First-principles data

La3Ta2N5S2 in I4/mmm / HSE / theoretical band gap: 1.07 eV